NH2N(ads) → NH2(ads) + N(ads) on the Mo(111) surface by harmonic transition-state theory on RPBE//rev-vdW-DF2 (remark: a lower minimum than the products' lies just after the saddle) -> log10 of the reverse reaction rate per site in s⁻¹ at unit coverages and 300 °C -7.6
pentatungsten trisilicide (space group I4/mcm), 0.2 at.% Si-rich by r2SCAN + transition-state theory with r2SCAN vibrations (remark: this method missed its lab check on diffusion in compounds; leaves out a mechanism that could be faster; a lower path may exist) -> activation energy for net-transport (non-tracer) diffusion of whole formula units along the c axis at 300 °C 3.00 eV, log10 D_c of whole formula units (D_c in cm²/s, net transport along c, not tracer) at 100 °C -42.9, log10 D_c of whole formula units (D_c in cm²/s, net transport along c, not tracer) at 300 °C -28.8, log10 D_c of whole formula units (D_c in cm²/s, net transport along c, not tracer) at 400 °C -24.9, pre-exponential term of the formula-unit diffusion coefficient for net transport in the c direction (not a tracer diffusivity) 0.004 cm²/s, c-axis activation volume for net diffusive transport of whole formula units (not tracer diffusion) 0.01 atomic volumes
clean Ge(001)-2x1, reaction SiH4(g) → SiH3* + H* (dissociative adsorption) at the two atoms of one dimer (bare Ge and bare Ge), 2.56 nm² surface cell by RPBE//r2SCAN+rVV10 (remark: not checked against measurements) -> E_ads of the unreacted molecule (negative = bound) 0.21 eV, reaction energy from separated reactants to product -0.83 eV
gas-phase dissociative electron attachment e⁻ + SiH3Ph → SiH3 + Ph⁻ by PBE0-D3(BJ)//ωB97X-D3(BJ) (remark: not checked against measurements) -> thermodynamic energy threshold E_thr at 0 K 3.07 eV
amorphous multicomponent oxide with In, Ga and Zn cations in a mole ratio of 4:2:3, O atom (bonded to 1 In, 1 Ga and 2 Zn; to 1 Ga and 2 Zn without the defect; 2.69 Å from the defect) at interstitial H (charge -1; as a hydroxyl; nearest metals Zn at 2.3 Å, Ga at 2.3 Å, Zn at 2.6 Å, Zn at 2.7 Å and In at 2.7 Å) by r2SCAN meta-GGA (remark: not checked against measurements; a learned potential made the glass; metals trap two of the electrons, and in HSE06 such forms are almost never as stable as charge +1; without the cell's charged background, about 0.2 eV higher per unit of positive charge; with the core hole its sign may differ) -> initial-state contribution to the O 1s binding energy shift from the average over O atoms in the defect-free film -0.27 eV, initial-state O 1s core-level binding energy shift relative to the same atom in the defect-free structure 0.14 eV
elemental silicon, cadmium interstitial (Cd_{i}), charge +1, spin 1/2, about Td symmetry, nucleus: Si with 4 Si at 2.36 Å, 7.08 Å from the atom with the most spin, mean of 4 alike by HSE06 hybrid DFT (remark: this charge is never the stable one; probably depends on the cell's size; the isotropic part lacks core polarization) -> ²⁹Si Fermi contact term -4.33 MHz, ²⁹Si anisotropic hyperfine parameter b (with A∥ = a + 2b) -0.01 MHz
CoSi2 (space group Fm-3m), fluorite-type structure, in tension along [100], other stresses relaxed by r2SCAN meta-GGA (remark: run without spin, though a magnetic state lies lower at the highest stress) -> volume strain ε_V in tension at ε = 1% 0.2 %, volume strain ε_V in tension at ε = 2.5% 0.6 %, volume strain ε_V in tension at ε = 5% 1.2 %, volume strain ε_V in tension at ε = 7.5% 1.9 %, volume strain ε_V in tension at ε = 10% 2.6 %, volume strain ε_V in tension at ε = 12.5% 3.2 %
hydroxylated (101) face of α-cristobalite SiO2 with 4.9 OH nm⁻² present as single silanols, band of the O-H stretch of OH bonded to Hf (one mode per cell) at the reacting site after the step O-HfCl3* + H2O → O-HfCl2(OH)* + HCl (earlier: HfCl4 binds at O-H and loses Cl as HCl), cell area 1.6 nm² by r2SCAN+rVV10 (remark: the product may have lower forms) -> mean length of the bonds involved in the stretch 0.963 angstrom, Cartesian spring constant between the bonded atoms along the internuclear axis 49.5 eV/Å²
2-atom Au nucleus on a Ru(0001) substrate, lowest-energy structure found, unreacted with the surface by DFT (PBEsol) (remark: the same calculation in r2SCAN+rVV10 missed its lab check) -> energy gain per atom on clustering of isolated adatoms (positive if clustering is favourable) 0.06 eV, energy to remove one atom from the cluster as an isolated adatom 0.13 eV, energy per atom relative to the bulk metal -0.01 eV, energy released per atom on forming the adsorbed cluster from free gas-phase atoms (positive if exothermic) 3.74 eV
F adsorbed on clean NiAl(110), coverage 8.7 nm⁻², removal of one surface atom as NiF2(g), 0.92 nm² surface cell by rev-vdW-DF2//r2SCAN+rVV10 (remark: not checked against measurements; a rebuilt layer, which a real surface needn't reach; an upper bound) -> energy cost of removal at the easiest site found, with any ligands abstracted from the surface 7.72 eV
HCl adsorbed on Si-terminated NbSi2(10-12) by detailed balance with unit sticking on rev-vdW-DF2 (remark: this method missed its lab check on binding energies) -> log10 of the desorption rate constant in s⁻¹ at 200 °C 11.8, log10 of the desorption rate constant in s⁻¹ at 300 °C 12.1, log10 of the desorption rate constant in s⁻¹ at 400 °C 12.3
low-density non-crystalline InGaZnO4 (mass density 5.24 g/cm³), O atom (bonded to 3 Ga and 1 Zn; to 2 Ga and 1 Zn without the defect; 2.73 Å from the defect) at an O vacancy holding two H (charge 0; as two H on metals; the missing O was bonded to 2 In and 2 Zn; nearest metals In at 1.9 Å, In at 2.2 Å, Zn at 2.3 Å, Zn at 2.3 Å and Ga at 3.4 Å) by r2SCAN meta-GGA (remark: such values missed their lab check; a learned potential made the glass) -> oxygen-17 quadrupolar coupling C_Q 3.34 MHz, EFG asymmetry parameter η 0.87
single Pb adatom on suspended graphene with a tetravacancy made by removing one C atom and its three neighbours, each of its 6 edge atoms terminated by one H, as-landed position, N_sheet = 74 with PBC by r2SCAN+rVV10 -> work function on the side with the atom 3.78 eV
zinc-blende SiGe (space group F-43m), interstitial Zn, an ordered alloy, in its lowest form at each charge by r2SCAN meta-GGA (remark: not checked against measurements) -> relaxation volume for q = +1, E_F at the VBM 13.4 Å^3, relaxation volume ΔV_rel of the +1 charge state, Fermi energy at the conduction band edge 10.5 Å^3, slope of defect formation energy vs. (001) biaxial tensile strain, charge state +1, Fermi level at VBM -91 meV/%, strain derivative of the defect formation energy under uniaxial tension along [110], charge state +1, Fermi level at the VBM -44 meV/%
gas-phase reaction IrI3 → IrI2 + I by r2SCAN-D4//PBE0-D3(BJ) (remark: not checked against measurements; a ground state's spin is unsure; spin-orbit coupling is treated only roughly) -> molar reaction enthalpy at 298 K 180.7 kJ/mol
the gas-phase dissociation Rh(NMe2) → Rh + NMe2 by ωB97M-V//ωB97X-D3(BJ) (remark: not checked against measurements; a ground state's spin is unsure; an atom's spin-orbit lowering may be too small) -> 0 K bond dissociation energy 2.30 eV
the gas-phase reaction Ge(OEt)4 → Ge(OEt)3 + OEt by a collision-limit estimate on ωB97M-V//PBE0-D3(BJ) (remark: not checked against measurements) -> log10(k∞,max/s⁻¹) at 200 °C -20.4, log10(k∞,max/s⁻¹) at 300 °C -13.1, log10(k∞,max/s⁻¹) at 400 °C -8.0
bare Ir(111) surface, C atom (bonded to H and 2 C, and to Ir of the surface; one of 2 alike) of intact adsorbed MgCp2, 0.98 nm⁻² coverage by PBEsol ΔSCF on r2SCAN+rVV10 geometries (remark: its lab check passed, but had no case like this; partly dissociated, with a bond stretched by over 18%) -> C 1s binding energy (referenced to the Fermi level, calibrated to one measured line) 284.07 eV
parallel-plate capacitor of wurtzite-type Al0.67Sc0.33N(0001) with both Pt(111) plates grounded, 8 cation planes thick, ordered alloy with zigzag chains of the rarer cation, fcc Pt strained to fit the film, abrupt single-domain model, with 2/3 N added for each outermost cation at its top interface, polarized toward the top interface by PBEsol with a finer k-mesh on r2SCAN+rVV10 geometries (remark: not checked against measurements; includes any change in the interface's reconstruction) -> ΔE(stoichiometric → N-rich interface), with N taken from N2 at 0 K, uncorrected 0.49 eV per N added
amorphous Si3N4 with 4.3 NH2 and 4.3 NH per nm², reaction N-H* + HfCp(NMe2)3 → N-Hf(C5H5)(NMe2)2* + HNMe2 (HfCp(NMe2)3 = (cyclopentadienyl)tris(dimethylamido)hafnium) at a full inhibitor layer of acetic acid (bound by AcOH + NH2* → C2H3O2* + NH3; 4.3 per nm²), 1.16 nm² cell by HSE06-D3(BJ)//r2SCAN+rVV10 (remark: not checked against measurements; its edge-sharing tetrahedra may be unusually reactive; one patch of a glass that a learned potential made; the slab has a lower form) -> reaction energy including product desorption, relative to the separated reactants 0.31 eV
amorphous In-Ga-Zn oxide (In:Ga:Zn = 2:2:1), O atom (of a hydroxyl; neighbours Ga at 1.92 Å (which has 5 O), In at 2.29 Å (6 O), In at 2.43 Å (5 O); H at 1.004 Å; 1.0 Å from the defect) at interstitial H (charge -1; as a hydroxyl; nearest metals Ga at 2.4 Å, Zn at 2.6 Å, Zn at 2.6 Å, In at 2.8 Å and Ga at 2.9 Å) by r2SCAN meta-GGA (remark: such values missed their lab check; a learned potential made the glass; it may ionize in a larger cell; metals trap two of the electrons, and in HSE06 such forms are almost never as stable as charge +1; the sign means little, as η is near 1) -> oxygen-17 quadrupolar coupling C_Q -4.06 MHz, EFG asymmetry parameter η 0.95
amorphous multicomponent oxide with In, Ga and Zn cations in a mole ratio of 10:1:1, In atom (bonded to 6 O; 2.68 Å from the defect) at interstitial H (charge +1; as a hydroxyl; nearest metals Zn at 2.4 Å, In at 2.6 Å, Ga at 2.6 Å, In at 2.7 Å and In at 2.8 Å) by r2SCAN meta-GGA (remark: such values missed their lab check, which had only other elements; a learned potential made the glass) -> C_Q (e²qQ/h) of ¹¹⁵In 158 MHz, EFG asymmetry parameter η 0.71
BO adsorbed on the Si-terminated (112) surface of tetragonal WSi2 by RPBE//rev-vdW-DF2 (remark: the same calculation in rev-vdW-DF2 missed its lab check) -> energy of formation from BH3(g), H2O(g) and H2(g) -1.23 eV
GaN(10-10) clean surface, reaction GaCl3(g) → GaCl2* + Cl* (dissociative adsorption; GaCl2 goes to the N atom and Cl to the Ga atom) at two bonded surface atoms (bare Ga and bare N), 1.32 nm² surface cell by r2SCAN+rVV10 -> zero-point energy correction to the adsorption energy before reaction 0.04 eV